Computed values

We ran r2SCAN+rVV10 on monoclinic AuBr2Cl (space group P21/c, monoclinic) and found that its field gradient Vzz (Au) is -6.64 ×10²¹ V/m², its field gradient's asymmetry (Au) is 0.76, its quadrupole coupling size (Au) is 87.8 MHz and its highest NQR line (Au) is 47.9 MHz.
We ran r2SCAN + spin-orbit coupling on free carriers (electrons) in 27R-SiC and found that its highest power factor over relaxation time (with a coefficient of at least 100 microvolt per K, 600 K) is 17 ×10¹⁰ W/(m K² s) and its highest power factor over relaxation time (with a coefficient of at least 100 microvolt per K, 900 K) is 29 ×10¹⁰ W/(m K² s).
When KLiN2H4S2O6 (space group P21) is calculated with r2SCAN, the rms displacement at 298 K (N, a) is 0.142 Å, the rms displacement at 298 K (N, b) is 0.152 Å, the rms displacement at 298 K (N, c) is 0.145 Å, the rms displacement at 298 K (H, a) is 0.193 Å, the rms displacement at 298 K (H, b) is 0.209 Å and the rms displacement at 298 K (H, c) is 0.200 Å.
We ran r2SCAN on orthorhombic CrNi5 (space group Amm2, orthorhombic) and found that its states at the Fermi level per eV per atom of its element (Cr 3d) is 0.88 and its states at the Fermi level per eV per atom of its element (Ni 3d) is 1.30.
We ran r2SCAN on CuCo4AlSe8 (space group F-43m) and found that its hole polaron mass is 3.5 m_e.
When a manganese dopant on a neodymium site (Mn(Nd)) in tetragonal NdBi2O4Br (space group P4/mmm, tetragonal) (growth conditions most conducive to defect formation) is calculated with r2SCAN with HSE06 band edges (remark: further charges may be stable), the formation energy with Fermi level at valence band top (charge +3) is -0.75 eV, the formation energy with Fermi level at valence band top (charge +2) is -0.04 eV, the formation energy with Fermi level at valence band top (charge +1) is 0.64 eV and the formation energy with Fermi level at valence band top (charge 0) is 1.23 eV.
When tetragonal Ni2AuAl2 (space group P4/mbm, tetragonal) is calculated with r2SCAN, the field gradient Vzz (Au) is 8.55 ×10²¹ V/m² and the field gradient's asymmetry (Au) is 0.00.
When monoclinic Li2AgNpSe4 (space group P2/m, monoclinic) is calculated with r2SCAN, the states at the Fermi level is 0.37 per eV per atom.
When tetragonal Sr5Zn2In (space group I4/mcm, tetragonal) is calculated with r2SCAN, the field gradient Vzz (Zn) is 1.82 ×10²¹ V/m², the field gradient's asymmetry (Zn) is 0.86, the quadrupole coupling size (Zn) is 5.37 MHz and the highest NQR line (Zn) is 1.45 MHz.
We ran r2SCAN + spin-orbit coupling on monoclinic Mn2Au8Zn (space group C2/m, monoclinic) and found that its magnetic anisotropy constant is 0.030 MJ/m³ and its magnetic anisotropy energy is 0.017 meV per magnetic atom.
We ran r2SCAN + spin-orbit coupling on hole carriers in rhombohedral Bi2Ge3Te6 (space group R-3m, rhombohedral) (remark: The undoped crystal's own electrons and holes change the coefficient by 10 μV/K or more up to 10¹⁸ per cm³ at 300 K, up to 10²⁰ at 600 K and up to 10²⁰ at 900 K, and the second set's often at heavier doping and lower temperature too. Those values hang on the gap, and on giving electrons and holes the same relaxation time. r2SCAN usually makes a gap too narrow. HSE06 gives these bands a gap of 0.19 eV) and found that its Seebeck coefficient at 900 K (doping 1e+18 per cm³) is 110 μV/K, its Seebeck coefficient at 900 K (doping 1e+19 per cm³) is 129 μV/K and its Seebeck coefficient at 900 K (doping 1e+21 per cm³) is 116 μV/K.
When the 193Ir Mössbauer spectrum of RhIr2Al3 (space group P4/mmm) is calculated with r2SCAN, the quadrupole splitting (Ir) is -0.18 mm/s, the field gradient Vzz (Ir) is -1.19 ×10²¹ V/m² and the field gradient's asymmetry (Ir) is 0.00.
When F on O's site in Ba2OTe (space group P4/nmm) is calculated with r2SCAN+rVV10 with HSE06 band edges (remark: further charges may be stable), the transition level above valence band (+1/0) is 2.58 eV.
We ran r2SCAN+rVV10 on rhombohedral BaSrNiIr (space group R3m, rhombohedral) and found that its nearest neighbours (Ni–Ir) is 2.43 Å, its nearest neighbours (Sr–Ni) is 3.10 Å and its nearest neighbours (Ba–Ir) is 3.19 Å.
When trigonal NiAuSb2 (space group P-3m1, trigonal) is calculated with r2SCAN, the field gradient Vzz (Au) is -16.0 ×10²¹ V/m² and the field gradient's asymmetry (Au) is 0.00.
When monoclinic FeBO3 (space group P21/c, monoclinic) is calculated with r2SCAN + spin-orbit coupling, the orbital moments (spins along b, Fe) is 0.018 μB and the orbital moments (spins along [1 0 0.31], Fe) is 0.017 μB.